## Sn2SSe [Cm]
hybrid DFT (HSE06) results
remark: doubtful: it includes the strain energy of another functional's geometry
E − E(Pmn21 ordering): 0.039 meV atom⁻¹

## InGaP2 [No. 43]
DFT-PBE results
E − E(Pmn21 ordering): -7.022 meV atom⁻¹